First-principles data

Compound & System & Method & Remark & XPS chemical shift of Ru 3d5/2 from the substrate component [eV] \\
\hline
clean RuAl(110) slab & surface Ru atom (bonded to 6 Al and 4 Ru, and to C and Al of the adsorbate; 0.2 Å above the adsorbate-free surface's top heavy atom; one of 2 alike) beside intact adsorbed AlMe3, areal coverage of 1.00 per square nanometer & RPBE ΔSCF on r2SCAN+rVV10 geometries & its lab check passed, but had no case like this & 0.22 \\